{"formula": "amorphous SiO2 with 4.1 OH per nm²", "case": "reaction O-H* + Si3H8 → O-SiH2(SiH3)* + SiH4 (first ligand exchange), 1.45 nm² cell", "xc": "r²SCAN+rVV10", "remark": "one patch of a glass that a learned potential made", "theoretical thin-slab band gap with surface states for the starting surface [eV]": 6.20, "theoretical transition-state bandgap of the thin slab with surface states included [eV]": 3.71}
{"formula": "Si(111), with one H on each top Si atom", "case": "etch step (*Si)GeCl3 + HF(g) + H2O(g) → *SiH + GeCl3F(g) + H2O(g) (HF breaking the last Ge-Si back bond, with H2O as the proton's relay), 1.15 nm² cell", "xc": "HSE06-D3(BJ)//r²SCAN+rVV10", "remark": "its k-points omit Γ, so the gap may be too wide", "theoretical electronic band gap of the thin slab prior to the step, with surface states included [eV]": 1.85, "slab valence band maximum (VBM) including surface states, relative to vacuum, before reaction [eV]": -5.97, "pre-reaction lowest unoccupied energy level of the slab with respect to vacuum [eV]": -4.12, "theoretical transition-state bandgap of the thin slab with surface states [eV]": 1.58, "theoretical thin-slab band gap including surface states after the reaction step and removal of any gaseous product [eV]": 1.85, "highest occupied eigenvalue of the reacted slab, referenced to the vacuum level, with no gas-phase products present [eV]": -5.30}
{"formula": "NH2/NH-terminated β-Si3N4(0001) (6.0 and 6.0 nm⁻², respectively)", "case": "reaction N-H* + Al2Me6 → N-Al2Me5* + CH4 (first ligand exchange), simulation cell of area 1.50 nm²", "xc": "r²SCAN+rVV10", "theoretical thin-slab band gap with surface states for the starting surface [eV]": 3.70, "theoretical thin-slab band gap including surface states after the reaction and removal of any gaseous product [eV]": 3.60}